Calculated properties

## LiScSiO$_{4}$ (space group Pnma)
an optimally tuned hybrid results
calculated E$_{g}$: 8.29 eV

## Zr36Pb12O11N (space group P2/m), no spin
r2SCAN meta-GGA results
formation energy per atom: -1.23 eV/atom

## vanadium arsenide (space group P6$_{3}$/mmc), (111) face
r²SCAN+rVV10 results
γ$_{surf}$: 1.59 J/m²

## KHoSe$_{2}$ (space group R-3m)
r²SCAN+rVV10 results
atomic volume: 28.1 Å³ per atom

## Hf$_{2}$TiN$_{3}$ (space group I4/mmm)
r2SCAN meta-GGA results
formation energy per atom: -1.92 eV/atom

## Y$_{3}$BiS$_{6}$ (space group P2$_{1}$/m), (10-1) face
the study of adsorption in HSE06+D4 (starting from r²SCAN+rVV10's structures) results
remark: at this coverage
H adsorption energy (HSE06+D4): 0.59 eV

## MnFePd6 (space group P4/mmm), (112) surface
RPBE results
*CO adsorption energy ΔE from RPBE: -0.87 eV

## Cu$_{16}$Mg$_{8}$RhGe$_{7}$Te$_{32}$ (space group I-42m)
r²SCAN+rVV10 results
bulk modulus B: 53 GPa